First-principles data

InGaZnO4 (amorphous, low density, 5.24 g/cm³), mean spectrum of 8 random O atoms, no defects, quench #5, broadening = 1 eV, energy calibrated to expt. ZnO peak | LAK with a full core hole on r2SCAN geometries (remark: such values missed their lab check; a learned potential made the glass) | onset of the O K-edge absorption (where the cross-section reaches 0.25 Mb) 531.83 eV | centroid of the O K-edge absorption (over 528 to 548 eV) 538.52 eV | peak energy of the O K-edge absorption (the only peak) 534.0 eV
amorphous GaZnO_x (Ga/Zn = 5/1), O atom (of a hydroxyl; neighbours Ga at 1.83 Å (which has 4 O), Ga at 2.06 Å (5 O); H at 0.973 Å; 0.97 Å from the defect) at interstitial H (charge +1; as a hydroxyl; nearest metals Ga at 2.4 Å, Zn at 2.6 Å, Ga at 2.6 Å, Zn at 3.1 Å and Ga at 3.1 Å), broadened by 1 eV, energy scale aligned to the experimental peak of ZnO | r2SCAN with half a core hole (remark: such values missed their lab check; a learned potential made the glass; includes a lasting rearrangement of the glass) | onset of the O K-edge absorption (where the cross-section reaches 0.25 Mb) 534.23 eV | centroid of the O K-edge absorption (over 528 to 548 eV) 540.62 eV | peak energy of the O K-edge absorption (1st of 2 peaks) 537.6 eV | peak energy of the O K-edge absorption (2nd of 2 peaks) 542.0 eV
a-InGaZnO (In:Ga:Zn = 2:3:1), mean spectrum of 8 random O atoms, no defects, quench #5, broadening = 1 eV, energy calibrated to expt. ZnO peak | LAK with a full core hole on r2SCAN geometries (remark: such values missed their lab check; a learned potential made the glass) | onset of the O K-edge absorption (where the cross-section reaches 0.25 Mb) 531.89 eV | centroid of the O K-edge absorption (over 528 to 548 eV) 538.57 eV | peak energy of the O K-edge absorption (1st of 2 peaks) 534.4 eV | peak energy of the O K-edge absorption (2nd of 2 peaks) 537.0 eV
amorphous InZnO_x (In/Zn = 5/1), O atom (neighbours Zn at 1.90 Å (which has 4 O), In at 2.09 Å (6 O), In at 2.22 Å (6 O)), no defects, quench #6, broadening = 1 eV, energy calibrated to expt. ZnO peak | LAK with a full core hole on r2SCAN geometries (remark: such values missed their lab check; a learned potential made the glass) | onset of the O K-edge absorption (where the cross-section reaches 0.25 Mb) 530.96 eV | centroid of the O K-edge absorption (over 528 to 548 eV) 538.02 eV | peak energy of the O K-edge absorption (1st of 3 peaks) 533.4 eV | peak energy of the O K-edge absorption (2nd of 3 peaks) 536.4 eV | peak energy of the O K-edge absorption (3rd of 3 peaks) 538.9 eV
amorphous Ga-Zn oxide (Ga:Zn = 1:5), O atom (neighbours Ga at 1.90 Å (which has 4 O), Zn at 2.00 Å (4 O), Zn at 2.03 Å (4 O), Zn at 2.12 Å (4 O)), defect-free, quenched sample 5, 1 eV broadening, energy scale calibrated to ZnO's measured peak | r2SCAN with half a core hole (remark: such values missed their lab check; a learned potential made the glass) | onset of the O K-edge absorption (where the cross-section reaches 0.25 Mb) 532.50 eV | centroid of the O K-edge absorption (over 528 to 548 eV) 538.88 eV | peak energy of the O K-edge absorption (1st of 2 peaks) 535.0 eV | peak energy of the O K-edge absorption (2nd of 2 peaks) 544.3 eV